Simulation summary

CdHg2Zn2Se5 [Imm2]; PET-OMAD-S (machine-learned potential); ΔEf: -0.45 eV per atom